Relaxed structures from a DFT study of BCl3 adsorbed on bare 4H-SiC(11-20)

They can include metastable forms and reference structures, such as a clean host or a free molecule. Learned potentials proposed many of the starting structures, and made any amorphous part.

A slab (BC56Cl3Si56), relaxed in r2SCAN+rVV10 with the first 48 atoms held:
116
Lattice="10.6518 0 0 0 10.0683 0 0 0 30" pbc="T T F"
C 5.322 3.176 5
C 10.648 3.176 5
C 0.009 8.21 5
C 5.334 8.21 5
C 3.58 0.685 5.093
C 8.906 0.686 5.093
C 1.751 5.72 5.093
C 7.077 5.72 5.093
Si 0.177 4.915 5.233
Si 5.503 4.915 5.233
Si 5.154 9.95 5.233
Si 10.48 9.95 5.233
Si 3.742 2.418 5.278
Si 9.068 2.418 5.278
Si 1.589 7.452 5.278
Si 6.915 7.453 5.278
Si 2.654 0.008 6.533
Si 7.98 0.009 6.532
C 0.896 0.635 6.545
C 6.222 0.635 6.545
Si 0.884 2.519 6.497
Si 6.21 2.519 6.497
Si 2.677 5.043 6.533
Si 8.003 5.043 6.533
C 4.435 5.669 6.545
C 9.761 5.669 6.545
Si 4.447 7.553 6.497
Si 9.773 7.553 6.497
C 2.646 3.164 6.559
C 7.971 3.164 6.558
C 2.685 8.198 6.559
C 8.011 8.198 6.559
C 3.536 0.614 8.109
C 8.862 0.615 8.109
Si 3.553 2.506 8.117
Si 8.879 2.507 8.117
C 0.009 3.133 8.095
C 5.335 3.133 8.095
Si 0.018 5.021 8.114
Si 5.344 5.021 8.114
C 1.795 5.648 8.109
C 7.121 5.649 8.109
Si 1.778 7.54 8.117
Si 7.104 7.542 8.118
C 5.322 8.167 8.096
C 10.648 8.167 8.095
Si 5.313 10.055 8.114
Si 10.639 10.055 8.114
C 0.888 0.617 9.643
Si 0.883 2.512 9.644
Si 6.208 2.507 9.643
C 2.66 3.144 9.642
C 7.984 3.143 9.643
Si 2.666 5.03 9.645
Si 7.995 5.028 9.64
C 4.446 5.652 9.647
C 9.77 5.652 9.643
Si 4.446 7.548 9.646
Si 9.774 7.546 9.645
C 2.67 8.177 9.648
C 7.997 8.178 9.647
Si 2.666 10.065 9.645
Si 7.987 10.066 9.645
C 6.21 0.613 9.651
Si 5.321 0.004 11.206
C 3.544 0.615 11.172
C 8.862 0.614 11.176
Si 3.551 2.506 11.172
Si 8.878 2.505 11.171
C 0.005 3.133 11.19
C 5.336 3.125 11.194
Si 0.017 5.022 11.174
Si 5.345 5.011 11.171
C 7.12 5.646 11.177
C 1.79 5.651 11.175
Si 1.771 7.543 11.178
Si 7.11 7.536 11.173
C 5.336 8.178 11.208
C 10.64 8.169 11.196
Si 10.642 10.058 11.176
C 0.912 0.633 12.734
C 2.636 3.169 12.714
C 7.97 3.159 12.731
Si 8.009 5.034 12.743
C 4.424 5.678 12.737
C 9.759 5.67 12.747
Si 4.412 7.552 12.726
C 2.677 8.199 12.73
C 8.003 8.206 12.736
Si 2.675 0.019 12.751
Si 7.985 0.021 12.758
C 6.218 0.608 12.772
Si 0.882 2.517 12.787
Si 6.209 2.505 12.797
Si 2.659 5.043 12.756
Si 9.782 7.554 12.802
Si 3.703 2.426 14.02
Si 9.081 2.419 14.008
Si 5.488 4.897 14.033
Si 6.964 7.443 14.027
Si 10.502 9.946 14.046
Si 0.193 4.918 14.051
Si 1.633 7.468 14.082
C 3.592 0.697 14.166
C 8.939 0.689 14.171
C 1.761 5.71 14.201
C 7.056 5.719 14.165
Si 5.264 0.05 14.304
C 0.004 3.18 14.284
C 5.298 3.18 14.263
C 0.022 8.206 14.286
C 5.295 8.195 14.334
B 4.655 7.803 15.666
Cl 6.154 0.471 16.128
Cl 2.914 8.192 16.065
Cl 5.447 6.998 16.996
